* H-occupied O vacancy in amorphous In-Mg oxide with In:Mg = 5:1, mean across sites: HISS (remark: a learned potential made the glass; not checked against measurements; in r2SCAN it would probably ionise first at some sites) lowest saddle-point energy relative to the initial site for one H hop between metals, q = +1 1.27 eV
* amorphous indium silicon zinc oxide (In:Si:Zn = 3:1:2 in atomic ratio) with interstitial hydrogen, mean across sites: r2SCAN meta-GGA (remark: a learned potential made the glass; not checked against measurements) minimum one-hop energy barrier, proton to another O atom, q = +1 0.68 eV